## Pd6Sb2P (P-62m)
HSEsol results
density of states within about 0.2 eV of the Fermi level: 0.439 states/eV per atom

## cubic Fe$_{3}$W (Pm$\bar{3}$m)
PBEsol results
density of states within about 0.2 eV of the Fermi level: 1.059 states/eV per atom
mean Fermi velocity: 3.037 10⁵ m/s
spin polarisation near the Fermi level: -45.06 %
largest spin moment on one atom: 0.688 μB

## tetragonal SnNi$_{2}$Pu$_{2}$ (P4/mbm)
LDA results
remark: not the ground state
density of states within about 0.2 eV of the Fermi level: 3.210 states/eV per atom
spin polarisation near the Fermi level: 82.61 %
largest spin moment on one atom: 4.586 μB

## orthorhombic Au$_{2}$NbTa (010) surface (Cmm2), 8.4 Å thick film
optB88-vdW results
density of states within about 0.2 eV of the Fermi level: 0.754 states/eV per atom

## tetragonal ZnTi$_{8}$ (110) surface (I4/mmm), 12.2 Å thick film
r²SCAN results
density of states within about 0.2 eV of the Fermi level: 1.663 states/eV per atom

## monoclinic Bi$_{2}$In$_{2}$Ba$_{2}$P (010) surface (C2/m), 10.8 Å thick film
r2SCAN+D3(BJ) results
remark: doubtful
density of states within about 0.2 eV of the Fermi level: 0.292 states/eV per atom

## hexagonal In$_{6}$CuSb$_{2}$ (10$\bar{1}$0) surface (P$\bar{6}$2m), 6.8 Å thick film
PBEsol results
density of states within about 0.2 eV of the Fermi level: 0.477 states/eV per atom

## hexagonal In$_{2}$ZnMg$_{6}$ (10$\bar{1}$0) surface (P$\bar{6}$2m), 21.0 Å thick film
PBEsol results
remark: doubtful
density of states within about 0.2 eV of the Fermi level: 0.415 states/eV per atom

## BaNiSb (P213), (001) surface, 3.4 Å film
PBEsol results
remark: doubtful
density of states within about 0.2 eV of the Fermi level: 0.962 states/eV per atom

## orthorhombic Ag$_{5}$IrSc$_{6}$ (010) surface (Cmmm), 7.1 Å thick film
r²SCAN results
density of states within about 0.2 eV of the Fermi level: 0.878 states/eV per atom

## tetragonal ZnHfMg (100) surface (P4/nmm), 4.8 Å thick film
rev-vdW-DF2 results
density of states within about 0.2 eV of the Fermi level: 0.380 states/eV per atom

## rhombohedral Co$_{6}$Ti$_{7}$ (10$\bar{1}$1) surface (R$\bar{3}$m), 4.2 Å thick film
vdW-DF-C09 results
density of states within about 0.2 eV of the Fermi level: 1.361 states/eV per atom
spin polarisation near the Fermi level: -3.62 %
largest spin moment on one atom: 0.797 μB

## Ti3Co2Au3 (P-62m)
r²SCAN results
density of states within about 0.2 eV of the Fermi level: 0.708 states/eV per atom

## monoclinic Mo$_{4}$V (010) surface (C2/m), 8.7 Å thick film
PBEsol results
density of states within about 0.2 eV of the Fermi level: 0.863 states/eV per atom

## tetragonal Ga$_{3}$NiRh$_{2}$ (101) surface (P4/mmm), 11.3 Å thick film
r²SCAN results
density of states within about 0.2 eV of the Fermi level: 0.582 states/eV per atom

## Ge2C (I-4m2), (100) surface, 7.0 Å film
r²SCAN results
density of states within about 0.2 eV of the Fermi level: 0.216 states/eV per atom